tetragonal BiScS (space group P4/nmm) / PET-OMat-S (machine-learned potential) / formation energy: -0.9 eV per atom